hybrid DFT (HSE06) gives tetragonal MoOCl4 in I4 a computed energy gap of 2.18 eV.

HSE06+D3(BJ) gives chlorine replacing sulfur (ClS) (next to 2 Sn and 1 Ti) in monoclinic ZrTiSn2S8 in P2/m (1 out of 16) a D(E) averaged from about 0.4 eV below to about 0.4 eV above EF of 0.115 states/eV per atom.

hybrid DFT (HSE06) gives phosphorus replacing selenium (PSe) in tetragonal ZnIr2Se4 in I4_1/amd (1 out of 16) a computed largest energy gap near the Fermi level of 1.297 eV and a computed E_gap (HOMO-LUMO) of 0.000 eV.

r2SCAN+rVV10 gives a neutral cadmium vacancy (VCd) in tetragonal MgCdS2 in P-4m2 (32-atom supercell) a total magnetic moment per cell of 2 μ_B and a maximum site-projected spin moment of 0.248 μ_B.

DFT-LDA predicts that tetragonal Hf4IrPd in P4/mcc has a D(E) averaged from about 0.4 eV below to about 0.4 eV above EF of 1.115 states/eV per atom.

DFT (r2SCAN) gives cubic Fe11Si5 in Pm-3m a D(E) averaged from about 0.4 eV below to about 0.4 eV above EF of 0.720 states/eV per atom, a spin polarization near EF of -10.93 % and a maximum site-projected spin moment of 2.828 μ_B.

hybrid DFT (HSE06) predicts that CsCdTlCl6 in P312 has a computed largest energy gap near the Fermi level of 3.754 eV and a computed E_gap (HOMO-LUMO) of 3.754 eV.

r2SCAN+D3(BJ) gives a neutral Au vacancy (4-fold site) in CaAu2GaAl in P4/nmm (30-atom cell) a D(E) averaged from about 0.4 eV below to about 0.4 eV above EF of 0.409 states/eV per atom.

DFT (PBEsol) gives the (110) surface of Nb5Te4 in I4/m (14.5 Å film) a D(E) averaged from about 0.2 eV below to about 0.2 eV above EF of 0.552 states/eV per atom.

vdW-DF3-opt1 predicts that Y2Ge5 in Pmmn has a D(E) averaged from about 0.4 eV below to about 0.4 eV above EF of 0.399 states/eV per atom.

DFT (r2SCAN) gives hexagonal Mg3PdAl3SnGe in P-6 a bulk modulus K of 75 GPa.

DFT (PBEsol) gives platinum replacing scandium (PtSc) in wolframite-type ScTaO4 (1 out of 4) a substitutional energy of 9.57 eV.

PBEsol+DMFT gives neutral copper in an interstitial position (Cu_i) in cubic VF3 in Pm-3m (32-atom supercell) a largest persistent d-electron local moment in the paramagnet of 2.931 μ_B and a maximum instantaneous local moment of a d shell of 2.999 μ_B.

TPSS predicts that oxygen replacing nitrogen (ON) (site 2 of 3) in rhombohedral Sc4In3N7 in R3 (1 out of 14) (remark: doubtful: it includes the strain energy of another functional's geometry) has a substitutional energy of -2.08 eV.

DFT (PBEsol) predicts that the (10-10) surface of HfNiAuAl in P-3m1 (7.3 Å film) has a D(E) averaged from about 0.2 eV below to about 0.2 eV above EF of 0.668 states/eV per atom.

DFT (r2SCAN) gives neutral arsenic on the phosphorus site (AsP) (site 3 of 3) in monoclinic Ga3Al3P5As in P2 (24-atom supercell) a computed largest energy gap near the Fermi level of 1.708 eV and a computed E_gap (HOMO-LUMO) of 1.708 eV.

optB88-vdW predicts that aluminum replacing zinc (AlZn) in tetragonal Mg2ScZn in P4mm (1 out of 8) has a D(E) averaged from about 0.4 eV below to about 0.4 eV above EF of 0.692 states/eV per atom.

hybrid DFT (HSE06) predicts that the (100) face of orthorhombic MgCdSSe in Pmn2_1 (d_slab = 8.3 Å) has a computed energy gap of 3.19 eV.

DFT (PBEsol) gives the (001) face of monoclinic Ce2Br5 in P2_1/m (d_slab = 13.4 Å) a net magnetization of 0.43 μ_B/atom.

DFT (r2SCAN) gives the (110) face of monoclinic Mn2Ag2AsS6 in C2/m (d_slab = 15.2 Å) (remark: not the ground state) a D(E) averaged from about 0.2 eV below to about 0.2 eV above EF of 0.275 states/eV per atom, a spin polarization near EF of 71.01 % and a maximum site-projected spin moment of 3.763 μ_B.

HSE12 predicts that a (100) surface slab of MgZn3O4 (with a thickness of about 11 Å) has a computed energy gap of 3.26 eV.

vdW-DF3-opt1 gives Cs2NbI6 in Fm-3m an E_f of -1.34 eV per atom.

SevenNet-l3i5 (machine-learned potential) gives neutral hafnium on the nickel site (HfNi) in tetragonal Hf4NiGe in I422 (24-site supercell, all Δμ = 0 relative to the elemental phases) a formation energy E_f of 2.25 eV.

MS1 predicts that a 2D sheet of rhombohedral Sn2Te3 in R-3m (2L) has an E_vac − EF of 4.79 eV.